Computed values

formula  symmetry  measured  method  remark  result
InGaAsBi  No. 25  -  PET-OMAD-S (machine-learned potential)  -  VRH shear modulus G 17.87 GPa; Hill-averaged Young's modulus 47.38 GPa
Na₂NiO₂  No. 164  -  r²SCAN  -  net magnetization 0.3 μB/atom
Li2NiIn  F-43m  -  GGA-PBEsol  without LO-TO splitting  maximum zone-center phonon frequency (no LO-TO splitting) 414 1/cm
rock-salt cadmium telluride  No. 225  CdTe (cubic, F-43m): density 5.86 g/cm³  GGA-PBEsol  -  crystal density 7.441 g/cm³; average nearest-neighbour interatomic distance 2.992 Å; a 5.984 Å; mean Cd-site bond distance (CN = 6) 2.992 Å